Computed values

Q: What does GGA-PBE give for HfSnGeSiO8 [Imm2] (remark: doubtful: it includes the strain energy of another functional's geometry)?
A: The enthalpy of formation is -2.2 eV/atom.

In the lab, CuInSe2 (I-42d) shows a formation enthalpy of -200 kJ/mol.
Task: estimate the PBE+D3(BJ) result for α-copper indium diselenide (remark: doubtful: it includes the strain energy of another functional's geometry).
Answer: enthalpy of formation -0.4 eV/atom